Calculated properties

Compound, System, Functional, Remark, Result
Br loss from MoBr4* to give MoBr3* and Br* on the Si-terminated (110) facet of Mo3Si already carrying 14.8 H adatoms per nm², simulation cell of 1.35 nm² in the surface plane, optB88-vdW//rev-vdW-DF2, "the same calculation in rev-vdW-DF2 missed its lab check on clean surfaces' barriers; the layer rearranges into a higher form than its reference, and a lower one may exist", energy of the activated complex relative to the reactant in the gas phase -2.51 eV; difference in gas-referenced transition-state energy between the covered and clean surfaces (covered − clean) 0.78 eV
reaction Si3H8* → SiH3SiH2SiH2* + H* on Si-terminated C54-TiSi2(111) precovered with 3.9 (Cp) per nm², simulation cell of 1.82 nm² in the surface plane, optB88-vdW//rev-vdW-DF2, "the same calculation in rev-vdW-DF2 missed its lab check on clean surfaces' barriers; the layer has a lower arrangement that the search missed; the barrier may be too high, as the path starts above the reactants' lowest state; the barrier may be too low, as DFT didn't follow the whole path", energy of the activated complex relative to the reactant in the gas phase 1.16 eV
reaction AlH2(dmap)* → AlH(dmap)* + H* on Al/Cu-terminated θ-CuAl2(101), dmap: 1-dimethylamino-2-propoxide, r2SCAN+rVV10//rev-vdW-DF2, the same calculation in rev-vdW-DF2 missed its lab check; the path may not begin at the reactant's pose, energy of the activated complex relative to the reactant in the gas phase -1.91 eV
reaction Ru(MeCp)2* → Ru(cyclo[C(CH2)CHCHCHCH])(MeCp)* + H* on Ru(0001) precovered with 7.5 O per nm², simulation cell of 1.59 nm² in the surface plane, optB88-vdW//rev-vdW-DF2, "the same calculation in rev-vdW-DF2 missed its lab check on clean surfaces' barriers; the barrier may be too high, as the path starts above the reactants' lowest state; any barrier to entering the layer is left out", energy of the activated complex relative to the reactant in the gas phase -0.43 eV
reaction Co(acac)3* → Co(CH3C(O)CHC(CH2)O)(acac)2* + H* on Co/Si-terminated CoSi(100) precovered with 2.6 CH3 per nm², "1.56 nm² cell, acac: acetylacetonate", optB88-vdW//rev-vdW-DF2, the same calculation in rev-vdW-DF2 missed its lab check on clean surfaces' barriers; any barrier to entering the layer is left out, energy of the activated complex relative to the reactant in the gas phase -1.32 eV
HCHO* → CH2* + O* on Rh(111) already carrying 3.0 × 10¹⁴ CH2CHCH2/cm², simulation cell of 1.01 nm² in the surface plane, RPBE//rev-vdW-DF2, any barrier to entering the layer is left out, energy of the activated complex relative to the reactant in the gas phase 1.13 eV
reaction Mo(CH2CHCH2)Cp(CO)2* → MoCp(CO)2* + CH2CHCH2* on Mo(321) precovered with 1.8 (Cp) per nm², simulation cell of 1.67 nm² in the surface plane, optB88-vdW//rev-vdW-DF2, "the same calculation in rev-vdW-DF2 missed its lab check on clean surfaces' barriers; the barrier may be far too high, as the path may not begin at the reactant's lowest pose; DFT didn't follow the whole path", energy of the activated complex relative to the reactant in the gas phase -4.14 eV
reaction NiCp(NO)* → Ni(cyclo[CCHCHCHCH])(NO)* + H* on Ni-terminated δ-Ni2Si(100) (axes b < a < c) precovered with 7.6 H per nm², simulation cell of 1.05 nm² in the surface plane, optB88-vdW//rev-vdW-DF2, "the same calculation in rev-vdW-DF2 missed its lab check on clean surfaces' barriers; the barrier may be too high, as the path starts above the reactants' lowest state; the layer rearranges into a higher form than its reference, and a lower one may exist", energy of the activated complex relative to the reactant in the gas phase -0.63 eV; difference in gas-referenced transition-state energy between the covered and clean surfaces (covered − clean) 1.03 eV
reaction Ir(MeCp)(chd)* → Ir(cyclo[C(CH2)CHCHCHCH])(chd)* + H* on Ir(211) precovered with 7.7 NH per nm², "1.82 nm² cell, chd: 1,3-cyclohexadiene", r2SCAN+rVV10//rev-vdW-DF2, the same calculation in rev-vdW-DF2 missed its lab check on clean surfaces' barriers, energy of the activated complex relative to the reactant in the gas phase -1.44 eV
reaction Ni(EtCp)2* → Ni(EtCp)* + (EtCp)* on Ni/Si-terminated NiSi(111) precovered with 3.9 CH3 per nm², simulation cell of 1.54 nm² in the surface plane, rev-vdW-DF2, this method missed its lab check on clean surfaces' barriers; a lower path may have been missed; any barrier to entering the layer is left out; DFT didn't follow the whole path, energy of the activated complex relative to the reactant in the gas phase -0.33 eV
cleavage of Si3H8* into SiH3SiH2SiH2* + H* on a tetragonal MoSi2(112) slab terminated by Si and pre-covered by 4.0 PF3 per nm², simulation cell of 1.24 nm² in the surface plane, RPBE//rev-vdW-DF2, "the layer has a lower arrangement that the search missed; the surface itself rearranges; counts from the reactant's rearranged layer; the top may be too high, as its layer is in a higher form than the reactant's; the search may have missed a lower arrangement of the layer", energy of the activated complex relative to the reactant in the gas phase 0.76 eV; difference in gas-referenced transition-state energy between the covered and clean surfaces (covered − clean) 0.02 eV
elementary step SiH3Cl* → SiH2Cl* + H* on NiSi2(111) (Si termination) with CO pre-adsorbed at 7.8 per nm², simulation cell of 1.15 nm² in the surface plane, r2SCAN+rVV10//rev-vdW-DF2, the same calculation in rev-vdW-DF2 missed its lab check on clean surfaces' barriers; the layer has a lower arrangement that the search missed; the surface itself rearranges; counts from the reactant's rearranged layer; the layer is metastable, energy of the activated complex relative to the reactant in the gas phase 0.60 eV; difference in gas-referenced transition-state energy between the covered and clean surfaces (covered − clean) 0.33 eV
reaction Co(tmeda)Cl2* → CoCl2* + tmeda* on Si-terminated CoSi2(111) precovered with 8.1 H per nm², "1.49 nm² cell, tmeda: tetramethylethylenediamine", r2SCAN+rVV10//rev-vdW-DF2, the same calculation in rev-vdW-DF2 missed its lab check on clean surfaces' barriers; the layer has a lower arrangement that the search missed, energy of the activated complex relative to the reactant in the gas phase -1.32 eV
reaction Al(CH3CH(CH2)CH3)3* → Al(CH3CH(CH2)CH3)2* + CH3CH(CH2)CH3* on Al/Ni-terminated NiAl(110) precovered with 1.8 CH3CH(CH2)CH3 per nm², simulation cell of 1.64 nm² in the surface plane, optB88-vdW//rev-vdW-DF2, the same calculation in rev-vdW-DF2 missed its lab check on clean surfaces' barriers, energy of the activated complex relative to the reactant in the gas phase -1.47 eV
the reaction WOCl4* → WCl4* + O* on Si-terminated tetragonal WSi2(112) precovered with 4.8 CH3 per nm², 1.24 nm² cell, optB88-vdW//rev-vdW-DF2, the same calculation in rev-vdW-DF2 missed its lab check on clean surfaces' barriers, energy of the activated complex relative to the reactant in the gas phase 0.36 eV
the reaction AlH(CH3)2* → Al(CH3)2* + H* on Al-terminated Al3Ta(110) precovered with 8.6 Cl per nm², 1.4 nm² cell, rev-vdW-DF2, "this method missed its lab check on clean surfaces' barriers; the layer has a lower arrangement that the search missed; the surface itself rearranges; counts from the reactant's rearranged layer; may include a further rebuilding of the surface; the barrier may be too low, as DFT didn't follow the whole path", energy of the activated complex relative to the reactant in the gas phase -1.10 eV
the reaction SiHCl3* → SiCl3* + H* on Si-terminated NbSi2(10-12) precovered with 3.9 CH3O per nm², 1.53 nm² cell, RPBE//rev-vdW-DF2, the saddle is mainly another motion than the bond's breaking, energy of the activated complex relative to the reactant in the gas phase 0.82 eV